YCoGe in P-62m | DFT-r2SCAN | mean atomic volume 18.3 Å^3/atom
CdFe2Te4 in Pc | DFT-r2SCAN | G 11 GPa | elastic modulus (E) 29 GPa
Ta2Mn3Ge in P-3m1 | DFT-r2SCAN | B0 241 GPa
Bi2Co2O5 in Pc | r2SCAN+U+rVV10 | mass per unit volume 8.02 g/cm³ | E_hull (compound itself excluded from the hull) 135 meV atom⁻¹
Co3NiAlSi3(1-10) surface in P1, NM calculation | DFT-r2SCAN | surface formation energy 2.33 J m⁻²
GaGeSb in Imm2 | r2SCAN+rVV10 | mean atomic volume 26.5 Å^3/atom
ZrTi2Rh in Cmcm | DFT-PBEsol | computed bandgap energy 0.00 eV
Ti2W5Fe6 in R-3m | DFT (LDA) | mass per unit volume 13.58 g/cm³ | E_hull (compound itself excluded from the hull) 42 meV atom⁻¹ | density of states at the Fermi level 1.05 per eV per atom
ZnFeVO4 in Imma | r2SCAN+U | largest atomic magnetic moment 3.97 Bohr magnetons | saturation magnetic polarisation Js 0.47 T | FM stabilisation energy against the most favourable competing order -64 meV per magnetic atom
Ti7B10C2 in R-3m | DFT-r2SCAN | mass per unit volume 4.61 g/cm³ | E_hull (compound itself excluded from the hull) 7 meV atom⁻¹ | atomisation energy per atom 6.87 eV/atom | density of states at the Fermi level 0.14 per eV per atom
Na2Se2O7 in Pnma | G0W0 from r2SCAN | lowest direct r2SCAN+G0W0 bandgap 7.48 eV | ΔEg (direct minus fundamental, G0W0 from r²SCAN) 0.00 eV
W20AlSi9 in I422 | DFT-r2SCAN | computed bandgap energy 0.00 eV